{"formula": "BaMg2Si2O7", "sg": "C2/c", "case": "+1.5% biaxial strain in the (001) plane", "xc": "DFT-PBEsol", "elastic strain energy [meV/atom]": 1.420, "⟨σ∥⟩ (tension positive) [GPa]": 1.115}
{"formula": "V3FeAl2C2", "sg": "P3m1", "case": "-2% biaxial strain in the (0001) plane", "xc": "PET-OMat-S (machine-learned potential)", "elastic strain energy [meV/atom]": 10.13, "⟨σ∥⟩ (tension positive) [GPa]": -7.314}
{"formula": "MoCs₃O₃H₃", "sg": "R3, no. 146", "case": "+2% uniaxial deformation along [11̄00], cell otherwise fixed", "xc": "MACE-MPA-0 (machine-learned potential)", "elastic strain energy [meV/atom]": 1.040, "uniaxial stress (tension positive) [GPa]": 0.771}
{"formula": "Ga₄BPAs₄", "sg": "Imm2, no. 44", "case": "(100)-plane biaxial strain: -1%", "xc": "DFT-PBEsol", "elastic strain energy [meV/atom]": 2.294, "⟨σ∥⟩ (tension positive) [GPa]": -1.825}
{"formula": "Ti₂Al₂O₇", "sg": "C2/c, no. 15", "case": "+2.25% uniaxial deformation along [001], cell otherwise fixed", "xc": "PET-OMAD-S (machine-learned potential)", "elastic strain energy [meV/atom]": 3.537, "uniaxial stress (tension positive) [GPa]": 4.229}
{"formula": "PtNi4Al5", "sg": "P4/m", "case": "-1% biaxial strain in the (001) plane", "xc": "SevenNet-l3i5 (machine-learned potential)", "elastic strain energy [meV/atom]": 0.389, "⟨σ∥⟩ (tension positive) [GPa]": -0.463}
{"formula": "MoW₄TaAs₆", "sg": "P3m1, no. 156", "case": "-1.6% uniaxial deformation along [0001]", "xc": "SevenNet-0 (machine-learned potential)", "elastic strain energy [meV/atom]": 1.993, "uniaxial stress (tension positive) [GPa]": -0.808}
{"formula": "tetragonal WO3", "sg": "P4/ncc", "case": "-1.5% uniaxial strain along [001]", "xc": "PET-OMAD-S (machine-learned potential)", "elastic strain energy [meV/atom]": 1.954, "uniaxial stress (tension positive) [GPa]": -3.195}